Simulation summary

- Ge_(1−x)Si_x (x = 10%) doped with 10^20.07 cm⁻³ Ga and grown at 800 °C: our DFT code (r2SCAN) (remark: an upper limit) common logarithm of the compensating charge per cubic centimetre 12
- GaAs with 40% AlAs, doped with 10^15.5 cm⁻³ Mg, grown at 550 °C with anion share 0.42: VASP (PBEsol with hybrid band edges) (remark: an upper limit) common logarithm of the compensating charge per cubic centimetre 12
- gallium-doped germanium grown at 650 °C with a dopant concentration of 10^19.95 cm⁻³: our DFT code (r2SCAN) (remark: an upper limit) common logarithm of the compensating charge per cubic centimetre 12
- CuAlO2 containing 10^16.6 Mg atoms/cm³, grown at 1080 °C, anion richness 0.6 (0 = anion-poor, 1 = anion-rich) and copper share 1: HSE06 defect energies with PBEsol corrections (remark: an upper limit) common logarithm of the compensating charge per cubic centimetre 12
- crystal of GaAs with beryllium doping of 10^16.4 per cm³, thermally annealed at 400 °C following 500 °C growth at anion share 0.8 under hydrogen at 10^−1 bar: our DFT code (r2SCAN) (remark: an upper limit) common logarithm of the compensating charge per cubic centimetre 12
- Ge–50% Si alloy with gallium doping of 10^20 cm⁻³, grown at 900 °C under a hydrogen partial pressure of 10^−2.5 bar and post-annealed at 400 °C: our DFT code (r2SCAN) (remark: an upper limit) common logarithm of the compensating charge per cubic centimetre 12
- niobium-doped MoS2 with a dopant concentration of 10^19.5 cm⁻³, grown at 1100 °C and anion share 0.7: our DFT code (r2SCAN) (remark: an upper limit) common logarithm of the compensating charge per cubic centimetre 12
- sodium-doped SnSe with a dopant concentration of 10^19 cm⁻³, grown at 200 °C and anion share 1: our DFT code (r2SCAN) (remark: an upper limit) common logarithm of the compensating charge per cubic centimetre 12
- GaAs with 20% GaSb, doped with 10^18.16 cm⁻³ Be, grown at 400 °C with anion share 0.55: VASP (PBEsol with hybrid band edges) (remark: an upper limit) common logarithm of the compensating charge per cubic centimetre 12
- Si co-doped with B (10^18.65 cm⁻³) and Sn (10^19.1 cm⁻³) and grown at 1150 °C: our DFT code (r2SCAN) (remark: an upper limit) common logarithm of the compensating charge per cubic centimetre 12
- GaAs:Be (50% GaP, [Be] = 10^18.75 cm⁻³, growth temperature 850 °C, anion share 0.5): our DFT code (r2SCAN) (remark: an upper limit) common logarithm of the compensating charge per cubic centimetre 12
- CuI:S (10% CuBr, [S] = 10^15 cm⁻³, growth temperature 200 °C, anion share 0.68): HSE (33% exact exchange) defect energies in mass action (remark: an upper limit) common logarithm of the compensating charge per cubic centimetre 12
- ZnSe:As (50% ZnTe, [As] = 10^16.15 cm⁻³, growth temperature 550 °C, anion share 0.5): our DFT code (r2SCAN) (remark: an upper limit) common logarithm of the compensating charge per cubic centimetre 12
- phosphorus-doped ZnTe with a dopant concentration of 10^16.75 cm⁻³, grown at 700 °C and anion share 0.2: our DFT code (r2SCAN) (remark: an upper limit) common logarithm of the compensating charge per cubic centimetre 12
- lithium-doped CuI with a dopant concentration of 10^15 cm⁻³, grown at 280 °C and anion share 1: HSE (33% exact exchange) defect energies with mass action (remark: an upper limit) common logarithm of the compensating charge per cubic centimetre 12
- WS2:Nb (30% MoS2, [Nb] = 10^20.7 cm⁻³, growth temperature 1000 °C, anion share 0.9): VASP (PBEsol with hybrid band edges) (remark: an upper limit) common logarithm of the compensating charge per cubic centimetre 12
- CuI:Li (35% CuBr, [Li] = 10^17.5 cm⁻³, growth temperature 250 °C, anion share 1): HSE (33% exact exchange) defect energies in mass action (remark: an upper limit) common logarithm of the compensating charge per cubic centimetre 12
- CuInS2 containing 10^19.3 Be atoms/cm³, grown at 925 °C, anion richness 1 (0 = anion-poor, 1 = anion-rich) and copper share 1: VASP (PBEsol with hybrid band edges) common logarithm of the compensating charge per cubic centimetre 19.66, supersaturation in energy terms -0.212 eV
- zinc-doped AlSb with a dopant concentration of 10^18.5 cm⁻³, grown at 525 °C with anion share 0.5 and a hydrogen partial pressure of 10^−2.5 bar: our DFT code (r2SCAN) (remark: an upper limit) common logarithm of the compensating charge per cubic centimetre 12
- niobium-doped WSe2 with a dopant concentration of 10^19.8 cm⁻³, grown at 600 °C and anion share 0.1: HSE06 defect energies in mass action (remark: an upper limit) common logarithm of the compensating charge per cubic centimetre 12
- GaAs, doped with 10^18.5 cm⁻³ Mg, grown at 600 °C with anion share 0.5: our DFT code (r2SCAN) (remark: an upper limit) common logarithm of the compensating charge per cubic centimetre 12
- crystal of GaAs with zinc doping of 10^18.2 per cm³, thermally annealed at 475 °C following 640 °C growth at anion share 0.4 under hydrogen at 10^−1 bar: HSE (33% exact exchange) defect energies in mass action (remark: an upper limit) common logarithm of the compensating charge per cubic centimetre 12
- beryllium-doped BP with a dopant concentration of 10^19 cm⁻³, grown at 1100 °C and anion share 0.5: our DFT code (r2SCAN) (remark: an upper limit) common logarithm of the compensating charge per cubic centimetre 12
- zinc-doped GaSb with a dopant concentration of 10^18.8 cm⁻³, grown at 400 °C and anion share 0.6: our DFT code (r2SCAN) (remark: an upper limit) common logarithm of the compensating charge per cubic centimetre 12
- ZnTe with 5% MgTe, doped with 10^18 cm⁻³ As, grown at 500 °C with anion share 0 and 10^−1 bar of hydrogen, annealed at 450 °C: VASP (PBEsol) (remark: an upper limit) common logarithm of the compensating charge per cubic centimetre 12
- crystal of GaSb with beryllium doping of 10^18.3 per cm³, thermally annealed at 400 °C following 400 °C growth at anion share 0.6 under hydrogen at 10^−1 bar: HSE (33% exact exchange) defect energies in mass action (remark: an upper limit) common logarithm of the compensating charge per cubic centimetre 12
- strontium-doped Cu2O with a dopant concentration of 10^15.8 cm⁻³, grown at 620 °C and anion share 0.8: HSE06 defect energies with PBEsol corrections (remark: an upper limit) common logarithm of the compensating charge per cubic centimetre 12
- niobium-doped WS2 with a dopant concentration of 10^19 cm⁻³, grown at 900 °C and anion share 0.7: VASP (PBEsol) (remark: an upper limit) common logarithm of the compensating charge per cubic centimetre 12
- (Ga, C)-codoped Si (N_Ga = 10^15 cm⁻³, N_C = 10^19.2 cm⁻³, T_growth = 850 °C): VASP (PBEsol with hybrid band edges) (remark: an upper limit) common logarithm of the compensating charge per cubic centimetre 12
- CuGaSe2, doped with 10^17.2 cm⁻³ Li, grown at 915 °C with anion share 1 and copper share 1: HSE (33% exact exchange) defect energies with mass action common logarithm of the compensating charge per cubic centimetre 17.64, supersaturation in energy terms -1.02 eV
- aluminum-doped 4H-SiC with a doping concentration of 10^16.5 cm⁻³, grown at 1200 °C and anion share 0.9: VASP (PBEsol with hybrid band edges) (remark: an upper limit) common logarithm of the compensating charge per cubic centimetre 12
- niobium-doped MoSe2 with a dopant concentration of 10^20.7 cm⁻³, grown at 800 °C and anion share 0.7: VASP (PBEsol) (remark: an upper limit) common logarithm of the compensating charge per cubic centimetre 12